DFT results

Substitutional beryllium on the silicon site next to substitutional nitrogen on the carbon site in 4H-SiC (4H polytype, charge 0, spin 1/2, on the hexagonal site of C and the hexagonal site of Si, about Cs symmetry, nucleus: Si with 4 C at 1.86 to 1.89 Å, 1.86 Å from the atom with the most spin) was studied in DD-PBE0 on HSE06 geometries (remark: the isotropic part lacks core polarization), where its Fermi-contact hyperfine coupling a for silicon-29 equals 21.3 MHz and its anisotropic part b of the silicon-29 hyperfine interaction (where A∥ = a + 2b) equals 0.29 MHz.